r²SCAN+rVV10 run on orthorhombic barium indate(010) finished: valence band maximum below the vacuum level = 5.5 eV